Calculated properties

r2SCAN+rVV10 predicts that SrCaAsCl (R3m) has an atomic volume of 28.4 A^3/atom.

DFT-r2SCAN predicts that lithium aluminum disulfide (LiAlS₂) (No. 33) has an atomic volume of 19.9 A^3/atom.